{"formula": "gas-phase reaction MoI4 → MoI3 + I", "xc": "r2SCAN+rVV10//PBE0-D3(BJ)", "remark": "not checked against measurements", "ΔH_298K of reaction [kJ mol⁻¹]": 243.4}
{"formula": "cubic Al", "sg": "Fm-3m", "case": "Mn on one Al site paired with F displaced from the center of a second, vacant Al site, 108-site supercell, pair separation 3.51 Å, lattice-site separation 4.88 Å, 2 common host neighbors, F coordinated by 3 Al", "xc": "r2SCAN", "remark": "this method missed its lab check on indium's pairs in Cu and Ag; may include binding to the vacancy beside F; may not be converged with the k-mesh", "pair binding energy (positive when binding is favorable) [eV]": 0.030}
{"formula": "amorphous HfAl2O5", "case": "reaction Al-O + H2O → Al-OH + H-O of one molecule with one Al-O bond, at one 1.77 Å bond picked as typical, with the attacked Al bonded to 4 O, and the leaving O to 2 Al and 1 Hf at angles of 113° and 142° to the bond", "xc": "rev-vdW-DF2 on r2SCAN+rVV10 geometries", "remark": "barely checked against measurements; a learned potential made the glass; other bonds change too; probably about 0.2 eV too low, to judge by coupled cluster on molecules; the search is unsure in glasses with a metal; the attacked bond doesn't fully break; a higher saddle may lie on the way", "transition-state energy relative to the gas-phase molecule and pristine glass [eV]": 1.27}
{"formula": "bare tungsten(110)", "case": "reaction Mo(PhEt)2 → C16H19Mo* + H* (by C-H scission; Mo(PhEt)2 = bis(ethylbenzene)molybdenum) at a full inhibitor layer of pyridine (bound by pyridine → C5H4N* + ½ H2; 4.7 per nm²), in-plane cell area 1.48 nm²", "xc": "optB88-vdW//r2SCAN+rVV10", "remark": "not checked against measurements; the inhibitors move aside, over an unknown barrier", "transition-state energy relative to the adsorbed state [eV]": 2.21}
{"formula": "abstraction reaction SiH(CH3)3 + OH → SiH(CH2)(CH3)2 + H2O in the gas phase", "xc": "r2SCAN-D4//ωB97X-D3(BJ)", "remark": "the same calculation in ωB97M-V missed its lab check on activation energies", "doublet TS enthalpy relative to isolated reactants (T = 298 K) [kJ mol⁻¹]": -25.3}
{"formula": "a shorted capacitor of polar (Pca21) Hf0.5Zr0.5O2 (001) between W(110) electrodes", "case": "8 cation planes thick, ordered alloy, bcc W strained to fit the film, abrupt single-domain model, polarization counted from cubic fluorite, with Ti in place of all the outermost cations at its top interface, polarized toward the top interface", "xc": "RPBE on r2SCAN+rVV10 geometries", "remark": "not checked against measurements", "top-interface CBO shift from the stoichiometric-interface value [eV]": 0.07}
{"formula": "In-Zn-O in the amorphous phase (In:Zn at. ratio 1:2)", "case": "In atom (bonded to 6 O; 3.54 Å from the defect) at an O vacancy holding two H (charge +2; as one H on metal and a hydroxyl; the missing O was bonded to 2 In and 2 Zn; nearest metals Zn at 2.0 Å, In at 2.1 Å, In at 2.6 Å, Zn at 3.0 Å and Zn at 3.0 Å)", "xc": "r2SCAN", "remark": "not checked against measurements; a learned potential made the glass; without the cell's charged background, about 0.2 eV higher per unit of positive charge; with the core hole its sign may differ", "initial-state indium 1s core-electron binding energy minus its mean value in the film without defects [eV]": 0.27, "initial-state In 1s core-level shift (CLS) from the same atom's binding energy in the pristine structure [eV]": 0.00}
{"formula": "CCHCHCHCHCC on Mo(110)", "xc": "rev-vdW-DF2", "remark": "this method missed its lab check", "ΔE_form (ref. CH4(g) and H2(g)) [eV]": 5.32}
{"formula": "BH3 adsorbed on Ru(10-15)", "xc": "rev-vdW-DF2", "remark": "this method missed its lab check", "adsorption energy (negative values indicate binding) [eV]": -2.91}
{"formula": "3R-MoS2", "case": "Ge_Mo", "xc": "r2SCAN+rVV10 with HSE06 band edges", "transition level ε(0/-1) measured from the VBM [eV]": 0.33, "transition level ε(0/-1) measured down from the CBM [eV]": 1.09, "transition level ε(-1/-2) measured from the VBM [eV]": 0.79, "transition level ε(-1/-2) measured down from the CBM [eV]": 0.64}
{"formula": "gaseous PtCl2(CO)2⁻", "case": "doublet, anion of: dicarbonyldichloroplatinum", "xc": "ωB97X-D3(BJ)", "lowest integrated spin density on a single Cl atom (Hirshfeld partitioning)": 0.04, "highest Cl Hirshfeld spin population": 0.11, "lowest net spin Nα − Nβ on one CO ligand (Hirshfeld partitioning)": 0.03, "highest spin population of a single coordinated CO from Hirshfeld analysis": 0.53}
{"formula": "amorphous Al2O3 with 7.2 F per nm²", "case": "reaction F* + SiMe3(NMe2) → NMe2* + SiMe3F (SiMe3(NMe2) = (dimethylamino)trimethylsilane), 1.11 nm² cell", "xc": "HSE06-D3(BJ)//r2SCAN+rVV10", "remark": "not checked against measurements; one patch of a glass that a learned potential made; other bonds change too; the slab has a lower form", "ΔE_rxn (separated reactants → adsorbed products) [eV]": -0.44, "overall reaction energy, separated reactants to separated products [eV]": 0.57, "byproduct desorption energy, E_des [eV]": 1.02}